Calculated properties

(110)-oriented Rh3Ni surface in #47, film thickness 4.3 Å | HSEsol (remark: doubtful) | magnetic moment 1.28 Bohr magnetons per atom
Ag2CdP2S6, neutral P(Ag) in a sheet, 33-atom simulation cell, with respect to the elemental phases | DFT-r2SCAN | formation energy E_f 2.52 eV
Ag2SnSe3 in #8, neutral Se(i), 36-site supercell | DFT-r2SCAN | computed largest spacing between adjacent energy levels near the Fermi level 0.396 eV | computed ε(lowest unoccupied) − ε(highest occupied) 0.396 eV; vs measured: undoped Ag2SnSe3 (phase not stated): band gap = 0.81 eV (293 K, photoelectric gap, photoconductivity)
Ba3Ti2MnO9 in #164, neutral Li(i), 45-site supercell | PBEsol+U | computed ε(lowest unoccupied) − ε(highest occupied) 1.252 eV
(110)-oriented Ti2V2Mn surface in #139, film thickness 6.4 Å | DFT-r2SCAN (remark: doubtful) | magnetic moment 0.42 Bohr magnetons per atom
YTiGe in I4/mmm, (100) surface, 6.0 Å film | r2SCAN+rVV10 (remark: doubtful: it includes the strain energy of another functional's geometry) | γ_surf 1.85 J m-2
CoVS3 in #11 | PBEsol+DMFT | maximum long-time d-shell magnetic moment in the paramagnetic phase 0.450 μB | largest equal-time local magnetic moment of any d shell 1.869 μB
(11-20)-oriented Sc2AsS surface in #166, film thickness 7.5 Å | DFT-HSE06 (remark: doubtful: it includes the strain energy of another functional's geometry) | γ_surf 1.26 J m-2
(100)-oriented SrMg2PtGa surface in #107, film thickness 4.4 Å | DFT-PBEsol (remark: doubtful) | density of states within about 0.2 eV of the Fermi energy 0.581 states/eV per atom
BaMg4In8 in #12, neutral v(Mg), 26-site supercell | DFT-r2SCAN | density of states within about 0.4 eV of the Fermi energy 0.405 states/eV per atom
ZrTeS4, nanosheet | DFT-r2SCAN | computed largest spacing between adjacent energy levels near the Fermi level 1.452 eV | computed ε(lowest unoccupied) − ε(highest occupied) 1.452 eV
V5Se4 in I4/m, Si substituting for V (12-fold site), 1 in 15 | MS1 (remark: doubtful: it includes the strain energy of another functional's geometry) | ΔE_sub 1.40 eV
Ti3Pt3GeSi2 in Imm2, neutral Ti vacancy (site 1 of 2), 36-atom cell | DFT-HSE06 | computed largest spacing between adjacent energy levels near the Fermi level 0.712 eV
Fe2Co5PtNi4 in #2 | DFT-HSE06 | density of states within about 0.4 eV of the Fermi energy 0.283 states/eV per atom | spin polarization around the Fermi energy -31.42 % | maximum local spin moment 3.358 μB
(010)-oriented CaAu2Zn5 surface in #71, film thickness 11.1 Å | DFT-HSE06 | density of states within about 0.2 eV of the Fermi energy 0.330 states/eV per atom
Sr2PdIn2 in #12 | r2SCAN+SOC | density of states within about 0.2 eV of the Fermi energy 0.566 states/eV per atom